Simulation summary

When a surface Co atom (bonded to 9 Co, and to O and Cl of the adsorbate; 0.2 Å above the adsorbate-free surface's top heavy atom) beside intact adsorbed MoOCl4 on uncovered (0001) face of cobalt (coverage = 1.19/nm2) is calculated with RPBE ΔSCF on r²SCAN+rVV10 geometries (remark: its lab check passed, but had no case like this; its calibration, in a metal, may not carry over; at best metastable, as a reacted form is lower; about the mean of a spin-split line), the core-level Co 2p3/2 binding energy (from the Fermi level, calibrated to one measured line) is 778.12 eV.